First-principles data

Ga3Pd2RhMg3 [P-62m, no. 189], Cu(Mg) defect, 1 in 9 by r2SCAN+SOC (remark: doubtful: it includes the strain energy of another functional's geometry) -> substitution energy 0.93 eV
YRh3B2 [P6/mmm], N substituting for B, 1 in 12 by HSE06 -> substitution energy 2.79 eV
MoLa2O6 [P2_1/c, no. 14], vanadium substituting for molybdenum, 1 in 4 by PBEsol -> substitution energy 0.82 eV
BaAuGe [P213], As substituting for Ge, 1 in 8 by r2SCAN -> substitution energy -0.64 eV
Cu2In3 [P-3m1], Cd substituting for In (11-fold site), 1 in 18 by r2SCAN+D3(BJ) -> substitution energy -0.19 eV
AlAu2Ca [Pnma, no. 62], Zn(Al) defect, 1 in 8 by HSE06 -> substitution energy 0.42 eV
Hf3Zn3N [Fd-3m], Se substituting for N, 1 in 4 by N12 (remark: doubtful: it includes the strain energy of another functional's geometry) -> substitution energy 2.99 eV
Al2In2BAs5 [R3m, no. 160], Pb(In) defect (site 2 of 2), 1 in 8 by HSE06 (remark: doubtful: it includes the strain energy of another functional's geometry) -> substitution energy 1.56 eV